Calculated properties

Formula & Space group & System & Method & Remark & Result & measured \\
\hline
B1 aluminum nitride & - & neutral O interstitial, 32 atoms per supercell & PBE & - & maximum host-atom displacement Δr$_{max}$ 0.633 Å & - \\
pyrite-type iridium oxide & - & - & vdW-DF2 & doubtful: it includes the strain energy of another functional's geometry & heat of formation -1.0 eV/atom & IrO2 (P42/mnm): formation enthalpy -250 kJ/mol \\
fluorite-type cobalt disilicide & - & (111) face, 15.4 Å thick film & PBEsol & - & N(E) within ~0.2 eV of E$_{F}$ 0.470 states/eV per atom & - \\
Si$_{3}$H & - & sheet, Br substitution at the outermost H sites & LDA & - & VBM depth below vacuum 5.5 eV & - \\
hR6-calcium disilicide & - & - & r2SCAN & - & N(E) within ~0.4 eV of E$_{F}$ 0.148 states/eV per atom & - \\
K$_{3}$TaNb$_{2}$O$_{9}$ & Amm2 & - & PBE & - & heat of formation -2.6 eV/atom & - \\
scheelite-type zirconium germanate & - & (001) face, 5.3 Å thick film & PBEsol & - & electron affinity 3.8 eV & - \\
Zr4InGa & P-6m2 & - & PBE & - & volume 21 Å3/atom & - \\
4H-silicon carbide & P6$_{3}$mc & (10$\bar{1}$0) face, film thickness: 5.3 Å, termination: H & PBEsol & - & VBM depth below vacuum 5.1 eV & - \\
SnSi$_{3}$Ge$_{4}$ & I$\bar{4}$2m & - & r2SCAN & - & a-axis length 5.686 Å; c 11.35 Å; ρ 4.468 g/cm^3; mean nearest-neighbour (NN) spacing 2.429 Å; average distance from Si to its 4 nearest neighbors 2.416 Å & - \\
germanium-III & - & (001) face, film thickness: 5.4 Å, termination: H & PBE & - & electron affinity 3.4 eV & - \\
TaWSi$_{4}$ & Cmmm & - & SevenNet-0 (machine-learned potential) & - & heat of formation -0.4 eV/atom & - \\
orthorhombic magnesium silicon nitride & - & (010) face, 12.9 Å thick film & PBEsol & - & electron affinity 2.5 eV & - \\
FeSbAs & Pmn2$_{1}$ & (100) face, 6.0 Å thick film & PBE & doubtful & work function φ 4.4 eV & - \\
L12 TiZn$_{3}$ & Pm$\bar{3}$m & - & LAK & - & N(E) within ~0.4 eV of E$_{F}$ 0.629 states/eV per atom & - \\
graphite (carbon) & P6$_{3}$/mmc & neutral F interstitial, 48 atoms per supercell & PBE & doubtful: the moment doesn't fit the electron count, so bands are partly filled on this k-mesh & net magnetic moment of the simulation cell (spin only) 0.556 μB; maximum site-projected spin moment 0.055 μB & - \\
GeSnO$_{4}$ & P2$_{1}$/c & neutral vacancy on the Ge sublattice, 36 atoms per supercell & PBE & - & calculated largest energy gap near the Fermi level 1.076 eV; calculated gap between the highest occupied and lowest unoccupied levels 0.000 eV & - \\
W$_{3}$Mo$_{2}$ & C2/m & (001) face, 10.0 Å thick film & PBEsol & - & surface energy γ 3.6 J/m2 & - \\
RbYS$_{2}$ & R$\bar{3}$m & (11$\bar{2}$0) face, 6.1 Å thick film & LAK & - & electron affinity 2.1 eV & - \\
SnPt$_{2}$Se$_{6}$ & P$\bar{3}$m1 & Cl incorporated on the Se sublattice (site 1 of 3), 1 of 24 replaced & PBE+D3(BJ) & doubtful: it relaxed to a cell whose proportions differ from the given one's by over 8% & ΔE$_{sub}$ 0.5 eV & - \\
InAlS$_{3}$ & Cc & - & LDA & - & directionally averaged hole effective mass (harmonic mean) 1.314 m_0 & - \\
La$_{2}$GaAlO$_{6}$ & I4/m & (100) face, 10.8 Å thick film & PBEsol & - & mean nearest-neighbour (NN) spacing 1.984 Å; geometric slab thickness excluding atomic radii 10.12 Å; minimum atomic pair distance r$_{min}$ 1.811 Å & - \\
NbWTe4 & P-6m2 & neutral tungsten-on-tellurium antisite (WTe) (next to 3 W), 24-atom cell & LDA & - & N(E) within ~0.4 eV of E$_{F}$ 0.601 states/eV per atom & - \\
rock-salt ScN & Fm-3m & (001) surface, 4.5 Å film & PBEsol & - & VBM depth below vacuum 3.4 eV & - \\